Simulation summary

HSE06 + one-dimensional multiphonon theory gives the Si-O pair (Si_{C}–Oᵢ) in 4H-carborundum (at the h site of C, total magnetic moment 1 μ_B for q = -1 and 0 μ_B for q = -2) (remark: one charge is never the lowest (negative U); such values missed their lab check badly, and real capture can be far faster) a direct multiphonon electron capture cross-section at 300 K, charge state -1 of 2.4e-16 cm², a direct multiphonon electron capture cross-section at 150 K, charge state -1 of 7.4e-17 cm², a direct multiphonon electron capture cross-section at 450 K, charge state -1 of 3.8e-16 cm², a direct multiphonon electron capture coefficient at 300 K for the defect in charge state -1 of 4.8e-09 cm³/s and an Eσ for electron capture near 300 K, initial charge state q = -1 of 0.03 eV.